{"compound": "AlN(10-10), with one OH on each top Al and one H on each top N", "system": "band of the antisymmetric Al-N stretch of NH bonded to three Al (2 modes per cell) at the reacting site before the step O-H* + MoO2Cl2 → O-MoO2Cl* + HCl, 0.9 nm² cell", "method": "r2SCAN+rVV10", "remark": "not checked against measurements; less sure, as it couples to atoms that were held", "infrared intensity (per cell, field normal to the surface) [km/mol]": 1.2}